Calculated properties

We ran DFT-PBE on LaLuAl2O6 in R32 (+2% biaxial strain in the (0001) plane) and found that its strain normal to the (0001) plane is -0.913 %.

When smithsonite (zinc(II) carbonate) in R-3c (+1.6% biaxial strain parallel to (0001)) is calculated with DFT-r2SCAN, the strain normal to the (0001) plane is -1.557 %.

When Li4AuCuSb2 in R3m (+2% biaxial strain in the (0001) plane) is calculated with DFT-PBEsol, the strain normal to the (0001) plane is -0.571 %.

When TlBiSeTe in R3m (-2% biaxial strain in the (0001) plane) is calculated with DFT-PBEsol, the strain normal to the (0001) plane is 2.423 %.

When KScO2 in R-3m (-0.8% biaxial strain parallel to (0001)) is calculated with DFT-PBE, the strain normal to the (0001) plane is 0.305 %.

When Ge7Si in P3m1 (+0.5% biaxial strain parallel to (0001)) is calculated with DFT-PBE, the strain normal to the (0001) plane is -0.164 %.

When InScZnO4 in R3m (-1% biaxial strain parallel to (0001)) is calculated with DFT (LDA), the strain normal to the (0001) plane is 0.856 %.

We ran PBE+D3(BJ) on Pt4S3Se5 in P3m1 (-1.6% biaxial strain parallel to (0001)) and found that its strain normal to the (0001) plane is 2.541 %.